First-principles data

According to r2SCAN+rVV10, Cs3Ge2H4 (C2/c, monoclinic) has an atomic volume of 32.8 Å^3/atom.
At the r2SCAN with HSE06 band edges level, a Ti substitutional on Al in AlLiO6Si2 (C2/c, monoclinic) (at the allowed chemical potentials that minimize its formation energy) shows a charge-state 0 formation energy (E_F at the VB maximum) of 0.21 eV.
According to r2SCAN, InSSc3 (Pnma, orthorhombic) has a size of the S NMR quadrupolar coupling C_Q of 0.592 MHz and a max. NQR freq. (S) of 0.309 MHz.
According to r2SCAN with spin–orbit coupling, Zr2CoZn16 (R3m) has a magnetic anisotropy constant K of -0.0078 MJ/m³ and a magnetocrystalline anisotropy energy of -0.013 meV per magnetic atom.
According to r2SCAN+rVV10, the 197Au nuclear gamma resonance (NGR) spectrum of AuBa2Te3 (Cmcm, orthorhombic) has an Au quadrupole splitting of -0.44 mm/s, an EFG tensor eigenvalue V_zz for Au of -3.87 ×10²¹ V/m² and a (V_xx − V_yy)/V_zz at the Au site of 0.72.
According to r2SCAN, the 193Ir nuclear gamma resonance (NGR) spectrum of AuBa2GeIr (P4/nmm, tetragonal) has an Ir quadrupole splitting of -0.05 mm/s, an EFG tensor eigenvalue V_zz for Ir of -0.32 ×10²¹ V/m² and a (V_xx − V_yy)/V_zz at the Ir site of 0.00.
At the r2SCAN level, Ag2La3Pt (Cmmm, orthorhombic) shows an EFG tensor eigenvalue V_zz for Pt of -5.00 ×10²¹ V/m² and a (V_xx − V_yy)/V_zz at the Pt site of 0.17.
At the r2SCAN level, CoNi2Zn (P4/mmm, tetragonal) shows an A_U of 1.1.